First-principles data

a C dangling bond (backed by three C, a C on a Si site of the top layer) with N in place of the C near the interface of SiO2 on the polar faces of 4H-SiC (model 4), 1.1 Å into the 4H-SiC from interface 1, the Si face, (0001), of 4H-SiC against SiO2 by HSE06 (remark: one site in one model; not checked against measurements) => passivation reaction energy (negative if exothermic) exchanging atoms with N2 molecules and graphite (Fermi level at mid-gap of 4H-SiC) 0.51 eV